{"formula": "HfO2", "sg": "Pca21", "case": "F on O's site next to Mg on Hf's site, charge 0, spin 1/2, on the O site with 3 Hf at a mean 2.10 Å, about C1 symmetry, nucleus: O with 3 Hf at 2.02 to 2.21 Å, 2.6 Å from the atom with the most spin", "xc": "r²SCAN on HSE06 geometries", "remark": "this charge is never the stable one; the electron may be partly the host's own", "quadrupole coupling eQVzz/h of ¹⁷O [MHz]": 1.79, "net spin on the atom (in its Voronoi cell) [electrons]": 0.083}